Calculated properties

Calculations on Mg9AgIn2 in P4/mmm with DFT (r2SCAN) yield an electrons per atom (filled shells, Ag 4d) of 9.9, a band centre from the Fermi level (filled shells, Ag 4d) of -5.21 eV, an electrons per atom (filled shells, In 5s) of 1.7, a band centre from the Fermi level (filled shells, In 5s) of -5.62 eV, an electrons per atom (filled shells, In 5p) of 3.6 and a band centre from the Fermi level (filled shells, In 5p) of -2.51 eV.
With DFT (r2SCAN), we obtain for Ba₃Sr₂Ca₈ intermetallic in C2/m, No. 12 an electrons per atom (filled shells, Ba 5p) of 6.0 and a band centre from the Fermi level (filled shells, Ba 5p) of -14.60 eV.
Calculations on C₁₀H₆ClNO in P2₁/c, No. 14 with r²SCAN+rVV10 yield a field gradient Vzz (O) of -17.9 ×10²¹ V/m², a field gradient's asymmetry (O) of 0.31, a quadrupole coupling size (O) of 11.1 MHz, a highest NQR line (O) of 3.27 MHz, a field gradient Vzz (N) of -9.31 ×10²¹ V/m² and a field gradient's asymmetry (N) of 0.14.
Calculations on Y₂NiIr intermetallic in Amm2, No. 38 with DFT (r2SCAN) yield a plasma frequency of 3.87 eV, a rms Fermi velocity of 4.55 ×10⁵ m/s, a resistivity times mean free path of 15.7 ×10⁻¹⁶ Ω m², a lowest plasma frequency of 3.05 eV, a highest plasma frequency of 4.45 eV and a resistivity times mean free path along best axis of 12.3 ×10⁻¹⁶ Ω m².
With DFT (r2SCAN), we obtain for thallium chromium vanadium sulfide (TlCr₂V₃S₈) in Cm, No. 8 a bulk over shear modulus of 1.63, a longitudinal sound speed of 5.00 km/s, a transverse sound speed of 2.91 km/s, a mean sound speed of 3.23 km/s, a Debye temperature of 363 K and a minimum lattice thermal conductivity of 0.86 W/(m K).
With r²SCAN+rVV10, we obtain for sodium calcium arsenide (NaCaAs) in F4̄3m, No. 216 an electrons per atom (filled shells, As 4s) of 1.8, a band centre from the valence band top (filled shells, As 4s) of -8.67 eV, an electrons per atom (filled shells, As 4p) of 4.9 and a band centre from the valence band top (filled shells, As 4p) of -0.52 eV.
Calculations on manganese bismuth selenide (Mn₃Bi₂Se₂) in C2/m, No. 12 with DFT (r2SCAN) yield a resistivity times mean free path along worst axis of 34.0 ×10⁻¹⁶ Ω m² and a spin polarisation of current of 90 %.
With DFT (r2SCAN), we obtain for copper titanium sulfide (Cu₂TiS₃) in Cc, No. 9 a distance to the next valence band of 0.18 eV.
Calculations on RbBi3O4Cl2 in Amm2 with r²SCAN shifted to the HSE06 gap yield an onset of direct absorption at 1 per μm of 3.82 eV, a calculated onset above band gap of 0.26 eV, an onset of direct absorption at 10 per μm of 4.60 eV, a direct absorption at 589 nm of 0.00 per μm and an efficiency of an ideal solar cell 0.5 μm thick by direct absorption of 0.3 %.
Calculations on C11H13NO3S in P-1 with r²SCAN+rVV10 shifted to the HSE06 gap yield a refractive index at 589 nm (at 31° from a) of 1.59, a refractive index at 589 nm (at 14° from c) of 1.90 and a refractive index at 589 nm (at 9° from b) of 1.94.
Calculations on C₁₃H₁₁N₃O₃S in C2, No. 5 with r²SCAN+rVV10 yield a mean Bader charge (C) of 0.40 e, a mean Bader charge (H) of 0.08 e, a mean Bader charge (O) of -1.17 e, a mean Bader charge (N) of -0.95 e and a mean Bader charge (S) of 0.29 e.
Calculations on potassium lanthanum plutonium selenide (K₃LaPu₂Se₆) in C2/m, No. 12 with r²SCAN+rVV10 yield an electron density of states mass of 18 m_e, an effective density of conduction states at 300 K of 1.9e+21 per cm³, a distance to the next conduction band of its spin of 0.00 eV, a hole density of states mass of 18 m_e, an effective density of valence states at 300 K of 2e+21 per cm³ and a distance to the next valence band of its spin of 0.00 eV.
Calculations on Cs2IrCl2F4 in I4/mmm with r²SCAN+rVV10 yield a mean Bader basin volume (Cs) of 34.0 Å³, a mean Bader basin volume (Ir) of 12.5 Å³, a mean Bader basin volume (Cl) of 28.8 Å³ and a mean Bader basin volume (F) of 15.1 Å³.
With DFT (r2SCAN), we obtain for CuAu₄ intermetallic in I4/mmm, No. 139 a resistivity times mean free path along worst axis of 9.28 ×10⁻¹⁶ Ω m².
With DFT (r2SCAN), we obtain for strontium aluminum nitride (Sr₃Al₃N₅) in P1̄, No. 2 an elastic constant (C45) of 2.4 GPa, an elastic constant (C46) of -19.9 GPa and an elastic constant (C56) of -11.5 GPa.
With DFT (r2SCAN), we obtain for As1 Cs1 Mg4 P2 in P4/mmm, No. 123 a r2SCAN gap without the coupling of 1.56 eV.
With DFT (r2SCAN), we obtain for CoNi5Cu2 in I4/mmm a nearest neighbours (Co–Ni) of 2.43 Å, a nearest neighbours (Ni–Ni) of 2.43 Å and a nearest neighbours (Cu–Cu) of 2.50 Å.
With DFT (r2SCAN), we obtain for MoNi intermetallic in P2₁/m, No. 11 an elastic constant (C11) of 454 GPa, an elastic constant (C12) of 156 GPa, an elastic constant (C13) of 177 GPa, an elastic constant (C22) of 444 GPa, an elastic constant (C23) of 181 GPa and an elastic constant (C33) of 398 GPa.
With DFT (r2SCAN), we obtain for LiYb3Cd2 in P-3m1 a nearest neighbours (Yb–Cd) of 3.20 Å and a nearest neighbours (Li–Yb) of 3.26 Å.
Calculations on CsF3 in R-3m with DFT (r2SCAN) yield a hole mass (in the ab plane) of 8.8 m_e and a hole mass (along c) of 14 m_e.
Calculations on CaLaMgAg intermetallic in F4̄3m, No. 216 with DFT (r2SCAN) yield a mean Bader charge (Ca) of 1.28 e, a mean Bader charge (La) of 0.94 e, a mean Bader charge (Mg) of -0.54 e and a mean Bader charge (Ag) of -1.68 e.
Calculations on scandium manganese zinc carbide (Sc₂Mn₄Zn₃C₃) in C2/c, No. 15 with DFT (r2SCAN) yield a formation energy of -0.3 eV/atom.
Calculations on bismuth gallium telluride (Bi₃GaTe₆) in Cmc2₁, No. 36 with r²SCAN shifted to the HSE06 gap+SOC yield a refractive index at long wavelengths of 5.47, an electronic permittivity of 30.0, a refractive index at 589 nm of 3.52, a birefringence at long wavelengths of 1.107, a birefringence at 589 nm of 0.190 and an onset of direct absorption at 1 per μm of 0.58 eV.
With DFT (r2SCAN), we obtain for ScMg3Ni4 in P4/mmm an interband ε2 (0.5 eV) of 78, an interband ε2 (0.75 eV) of 34, an interband ε2 (1 eV) of 24, an interband ε2 (1.25 eV) of 21, an interband ε2 (1.5 eV) of 16 and an interband ε2 (2 eV) of 12.